DFT results

amorphous Ge<sub>33</sub>S<sub>28</sub>Te<sub>22</sub>Sb<sub>17</sub> was studied in r2SCAN+rVV10 (remark: a learned potential made the glass), where its mass density ρ<sub>m</sub> equals 4.756 g/cm^3, its E-modulus equals 27.321 GPa, its ⟨CN⟩ equals 2.863, its average bond length equals 2.563 Å and its formation energy per atom (E<sub>form</sub>) equals -0.064 eV/atom. amorphous HfO<sub>2</sub>-Nb<sub>2</sub>O<sub>5</sub>-Al<sub>2</sub>O<sub>3</sub> (molar ratio 72.6:19.7:7.6) was studied in r2SCAN+rVV10 (remark: a learned potential made the glass), where its mass density ρ<sub>m</sub> equals 7.170 g/cm^3, its E-modulus equals 122.336 GPa, its mean cationic coordination number ⟨CN⟩ equals 6.067, its average bond length equals 2.044 Å and its formation energy per atom (E<sub>form</sub>) equals -3.366 eV/atom. amorphous Si21Ge8Te52Se19 was studied in r2SCAN+rVV10 (remark: a learned potential made the glass), where its mass density ρ<sub>m</sub> equals 4.545 g/cm^3, its E-modulus equals 17.164 GPa, its ⟨CN⟩ equals 2.610, its average bond length equals 2.526 Å and its formation energy per atom (E<sub>form</sub>) equals -0.076 eV/atom. amorphous Te<sub>53</sub>Ge<sub>25</sub>S<sub>17</sub>Sb<sub>5</sub> was studied in r2SCAN+rVV10 (remark: a learned potential made the glass), where its dens. equals 4.94 g/cm^3. Within r2SCAN+rVV10, amorphous ZrO<sub>2</sub>-La<sub>2</sub>O<sub>3</sub>-HfO<sub>2</sub> (molar ratio 82:9.3:8.7) (remark: a learned potential made the glass) is found to have a mass density ρ<sub>m</sub> of 5.993 g/cm^3, an E-modulus of 129.155 GPa, a mean cationic coordination number ⟨CN⟩ of 6.627, an average bond length of 2.200 Å and a formation energy per atom (E<sub>form</sub>) of -3.700 eV/atom. amorphous Ge<sub>40</sub>Se<sub>35</sub>Ga<sub>25</sub> was studied in r2SCAN+rVV10 (remark: a learned potential made the glass), where its dens. equals 5.03 g/cm^3. amorphous Ge<sub>34</sub>Se<sub>31</sub>As<sub>26</sub>Te<sub>9</sub> was studied in r2SCAN+rVV10 (remark: a learned potential made the glass), where its mass density ρ<sub>m</sub> equals 4.841 g/cm^3, its E-modulus equals 28.286 GPa, its ⟨CN⟩ equals 2.930, its average bond length equals 2.486 Å and its formation energy per atom (E<sub>form</sub>) equals -0.029 eV/atom. amorphous HfO<sub>2</sub>-ZrO<sub>2</sub>-ZnO (molar ratio 67:25:8) was studied in r2SCAN+rVV10 (remark: a learned potential made the glass), where its mass density ρ<sub>m</sub> equals 8.152 g/cm^3, its E-modulus equals 135.796 GPa, its mean cationic coordination number ⟨CN⟩ equals 6.238, its average bond length equals 2.105 Å and its formation energy per atom (E<sub>form</sub>) equals -3.580 eV/atom.